Task: estimate the HSE06 result for Ba2PbTe3 [P-3m1] (+1% biaxial strain in the (0001) plane).
Answer: calculated min. direct gap 2.224 eV, harmonic average of the effective mass of holes over crystal directions 0.589 m0, strain energy per atom 1.097 meV per atom and mean in-plane stress σ_∥ (positive = tensile) 0.461 GPa